Computed values

Q: What does DD-RSH-CAM give for Si on N's site in alpha-P3N5 (space group C2/c) (site 8f at 0.14 0.36 0.9)?
A: The transition level above valence band (0/-1) is 2.53 eV and the transition level below conduction band (0/-1) is 3.89 eV.

Task: estimate the HSE06 result for a random alloy of SrTi0.75Ru0.25O3 (space group Pm-3m).
Answer: calculated band gap 1.09 eV

Q: What does HSE06 give for a (112)-oriented manganese chromate surface (space group Cmcm) (O termination above O, from the bulk band edges)?
A: The ionization energy is 7.04 eV.

Task: estimate the r2SCAN result for a (10-11)-oriented Ca10(PO4)6Te surface (space group P-3) (O (out of CaO2) termination above Ca (out of CaO), O (out of CaO), O, PO, CaO (out of CaO2) and PO2, from the bulk band edges).
Answer: ionization energy 5.48 eV